First-principles data

With LDA, we obtain for Ta$_{4}$GaTe$_{2}$Se$_{2}$S$_{4}$ (space group Imm2, orthorhombic) a V/N of 21.7 Å^3/atom.
With r²SCAN+rVV10, we obtain for ordered Ge$_{0.5}$Sn$_{0.5}$S$_{0.5}$Se$_{1.5}$ (space group P1, triclinic) a V/N of 24.0 Å^3/atom.
Calculations on FePtCu$_{2}$ (space group I$\bar{4}$m2, tetragonal) with PBEsol yield a V/N of 12.4 Å^3/atom.
With PET-MAD-S 1.6 (machine-learned potential), we obtain for Hf3Si2 (space group P4/mbm) a V/N of 17.9 Å^3/atom.
Calculations on Pt6Al5In3Si (space group R3) with r2SCAN yield a V/N of 17.2 Å^3/atom.
Calculations on Na$_{3}$CrO$_{4}$ (space group I$\bar{4}$2m, tetragonal) with PET-OMat-S (machine-learned potential) yield a V/N of 15.3 Å^3/atom.
With optPBE-vdW, we obtain for AgGeSiP$_{3}$ (space group P1, triclinic) a V/N of 20.9 Å^3/atom.
Calculations on LiCu$_{2}$AgZrSe$_{4}$ (space group P$\bar{4}$2m, tetragonal) with r2SCAN yield a V/N of 23.1 Å^3/atom.
Calculations on Zr5Fe4Co (space group P4/mmm) with PBEsol yield a V/N of 15.3 Å^3/atom.
Calculations on Ca2Hg2Zn3S7 (space group Cm) with HSE06 yield a V/N of 24.5 Å^3/atom.
Calculations on SrMg5TeSe5 (space group P1) with HSE06 yield a V/N of 23.0 Å^3/atom.
With PBEsol, we obtain for Fe2Pd3Pt3 (space group Fmmm) (remark: not the ground state) a V/N of 14.1 Å^3/atom.